DFT results

1. Ba4Bi2Co4O13 [P1]: r2SCAN+U ΔE$_{f}$ -1.89 eV/atom
2. marcasite FeS$_{2}$: r2SCAN+rVV10 ΔE$_{f}$ -0.57 eV/atom; vs measured: formation enthalpy = -169.5 kJ/mol (marcasite, 298.15 K)
3. BaSbS$_{3}$ [No. 14]: r2SCAN+rVV10 ΔE$_{f}$ -1.20 eV/atom
4. zirconium iridium boride (Zr$_{2}$Ir$_{6}$B) [No. 225]: DFT (r2SCAN) ΔE$_{f}$ -0.89 eV/atom